First-principles data

| compound | symmetry | case | method | remark | result |
|---|---|---|---|---|---|
| CdPb₄Se₅ | I4/mmm | on the lattice of CdSn4Se5 | r2SCAN meta-GGA | - | G_Hill 29.23 GPa; VRH Young's modulus 76.39 GPa; elastic constant C11 105.7 GPa; elastic constant C12 69.66 GPa; elastic constant C13 21.68 GPa |
| GeC | P6₃/mmc | - | DFT-LDA | - | volume 15.5 Å^3/atom |
| ordered Cu₂Zn₀.₅Cd₀.₅SnS₄ | C2 | -2% biaxial strain in the (001) plane | DFT (PBEsol) | doubtful: the gap is so narrow that the bands may be crossed or inverted | calculated minimum direct band gap 0.096 eV |
| CoPtNi2Si4 | Pm | - | r2SCAN meta-GGA | - | minimum distance from Co to its nearest neighbors 2.293 Å; largest Co–ligand distance in the first coordination shell 2.783 Å |
| HfTi₂C₂ | P3m1 | - | r2SCAN meta-GGA | - | volume 13.3 Å^3/atom |
| TiFeCoGe | F-43m | on the lattice of CrFeCoGe | r2SCAN meta-GGA | - | bulk modulus B 265 GPa |
| Ag₂Al | Cmcm | - | DFT (PBEsol) | - | bulk modulus B 116 GPa |
| Y₄PtAl₃ | Pmm2 | -4.5% biaxial strain in the (010) plane | DFT (PBEsol) | - | DOS within ~0.2 eV of E_F 0.864 states/eV per atom; E_strain 39.15 meV atom⁻¹; average in-plane stress (σ_xx + σ_yy)/2 (tensile > 0) -6.330 GPa |